| Crystal | Symmetry | Case | Functional | Remark | Result |
|---|---|---|---|---|---|
| Sn-substituted InSb (F-43m, 1.56% Sn occupancy on the In site, 2.3×10²⁰ cm⁻³) | - | periodic array of neutral dopants, at the undoped r2SCAN+rVV10 lattice, no spin-orbit coupling | LAK on r2SCAN geometries | not checked against measurements | free-electron density normalized to the dopant density (n/N_dop) 1 |
| adsorbed N2H4 on Ir(211) (cyclopentadienyl precoverage 1.6 nm⁻²) | - | 1.82 nm² cell | optB88-vdW//rev-vdW-DF2 | the same calculation in rev-vdW-DF2 missed its lab check on clean surfaces; the clean surface's cell may differ in width | coverage-induced change in adsorption energy from the clean surface (positive if weaker) 0.44 eV |
| orthorhombic Ta2Bi2SrO9 | Cmc21, no. 36 | Ru-for-Bi substitution | r2SCAN with HSE06 band edges | less sure for a partly filled d or f shell; the host's gap is unsure | trap level E_t − E_v (2+/1+) 1.96 eV; trap depth E_c − E_t (2+/1+) 1.81 eV; trap level E_t − E_v (1+/0) 2.40 eV; trap depth E_c − E_t (1+/0) 1.36 eV; trap level E_t − E_v (0/1-) 3.08 eV; trap depth E_c − E_t (0/1-) 0.69 eV |
| single W adatom on 1.5%-biaxially-tensile-strained monolayer WS2 | - | - | PBEsol | the same calculation in r2SCAN+rVV10 missed its lab check on metal adatoms; a closer site of lower spin may have been missed; the adatom is metastable, as it's lower once it enters or rearranges the surface | adsorption energy referenced to the isolated gas-phase atom (negative if bound) -1.947 eV |